Calculations on a sheet of GaSe (two layers, turned 180°, Se over Se) with revPBE+D3(BJ) yield an IP of 5.5 eV.
Calculations on a nanosheet of Bi2 Se1 Te2 (bilayer, parallel stacking, Te over Bi) with HSE06 yield a theoretical smallest valence-to-conduction band gap at the same k-point of 1.036 eV.
With PBEsol, we obtain for hexagonal C1 N1 Nb2 (P-6m2) (SL with (m, n) = (1, 1)) a theoretical energy band gap of 0.0 eV.
Calculations on orthorhombic Cd1 Hg1 S1 Se1 (P222_1) (SL with (m, n) = (1, 1)) with Stillinger-Weber (force field) yield a bulk modulus of 58 GPa.
Calculations on tetragonal ordered PbGe0.5Sn0.5 (P-4m2) with revTPSS yield a cell volume per atom of 35 Å³/atom.
Calculations on a nanosheet of Hf1 Se1 Te1 (bilayer, parallel stacking, Te over Se) with PBE+D3(BJ) yield a cell parameter a of 3.809 Å, a mean nearest-neighbour distance of 2.738 Å, a distance between the outermost atomic planes of 10.41 Å and a center-to-center interlayer distance of 7.041 Å.
Calculations on a nanosheet of PtO2 (platinic oxide) (bilayer, parallel stacking, O above subsurface O) with PBE+D3(BJ) yield an IP of 7.0 eV.
With MACE-MPA-0 (machine-learned potential), we obtain for monoclinic Mg3 S4 Se2 Sn3 (P2/c) (SL with (m, n) = (2, 2)) a formation enthalpy of -0.8 eV per atom.
Calculations on trigonal ordered ZnSe0.5S0.5 (P3m1) (SL with (m, n) = (2, 2)) with GW (G0W0@PBEsol) yield a theoretical energy band gap of 2.2 eV.
With LDA, we obtain for 2H-CuAlO2 (P63/mmc) a CBM effective mass of 0.66 m_0.
Calculations on Sb3AlP4 (Pmm2) with MACE-MPA-0 (machine-learned potential) yield a Debye temperature from elastic constants of 238.1 K.
Calculations on a nanosheet of SnSe2 (stannic selenide) with r2SCAN (remark: doubtful: it includes the strain energy of another functional's geometry) yield a formation enthalpy of -0.4 eV per atom.
Calculations on a nanosheet of MoTe2 (molybdenum(IV) telluride) (double layer, interlayer rotation 180°, Te–Te eclipsed across the interface) with HSE06 yield a theoretical energy band gap of 1.6 eV.
Calculations on hexagonal C2 Hf1 Nb1 (P-6m2) with PBEsol yield an electronic density of states near the Fermi level (within about 0.4 eV) of 0.280 states/eV per atom.
Calculations on trigonal Au2 Ge1 Sn1 Y2 (P3m1) (SL with (m, n) = (2, 2)) with r2SCAN (remark: doubtful) yield an electronic density of states near the Fermi level (within about 0.4 eV) of 0.145 states/eV per atom.
Calculations on trigonal C1 F1 La1 Y1 (P3m1) (SL with (m, n) = (3, 3)) with WC yield an electronic density of states near the Fermi level (within about 0.4 eV) of 0.352 states/eV per atom.